At the DFT (r2SCAN) level, GaMo<sub>4</sub>Se<sub>4</sub>S<sub>4</sub>(100) [F-43m] shows a specific surface energy of 0.41 J m⁻².

At the r2SCAN+rVV10 level, a neutral vacancy on the Te sublattice (V<sub>Te</sub>) in Zn<sub>3</sub>In<sub>2</sub>Te<sub>6</sub> [R3] (under tellurium-rich conditions) shows a defect formation enthalpy ΔH<sub>f</sub> of 1.70 eV.

According to r2SCANh, Mg<sub>4</sub>ThTi<sub>5</sub>O<sub>16</sub> [Cm] has a volume of 11.5 Å3/atom.

According to hybrid DFT (HSE06), Sr<sub>7</sub>CrTi<sub>6</sub>Ir<sub>2</sub>O<sub>24</sub> [Cm] has a volume of 11.9 Å3/atom.

At the DFT (r2SCAN) level, ScAsS [P4/nmm] shows a volume of 18.2 Å3/atom.

According to r2SCAN with independent particles and HSE06's gap, where absorption reaches 1 per μm, Ag<sub>2</sub>In<sub>2</sub>SeS<sub>3</sub> [C2] (gap: HSE06, wavelength: 589, thickness: 500) has a threshold energy hν for an absorption coefficient of 1 per micron of 1.45 eV.

At the the study of adsorption in HSE06 (starting from r2SCAN+rVV10's structures) level, Ge<sub>5</sub>SeS<sub>4</sub>(010) [P2<sub>1</sub>/c] shows an E<sub>ads</sub>(O) from HSE06 of 1.31 eV, an E<sub>ads</sub>(S) from HSE06 of 0.60 eV and an E<sub>ads</sub>(O) − E<sub>ads</sub>(S) (HSE06) of 0.72 eV.

According to DFT (r2SCAN), half-Heusler yttrium palladium bismuthide(100) has a work function of 3.53 eV.